CuRhCa2 (space group Amm2) by DFT (r2SCAN) => ε′(633 nm) -3.1, imaginary permittivity ε″ at 633 nm 15
AlCo5O8 (space group R-3m) by r2SCAN+U => net magnetization 0.00 μB per atom
AlZnZrSc (space group P4mm) by DFT (r2SCAN) => average interband ε₂ between 800 and 2500 nm 30
C12H19NO7 (space group P21) by r2SCAN+rVV10 => mean Bader charge on carbon atoms 0.62 e, mean Bader charge on hydrogen atoms 0.11 e, mean Bader charge on oxygen atoms -1.16 e, mean Bader charge on nitrogen atoms -1.30 e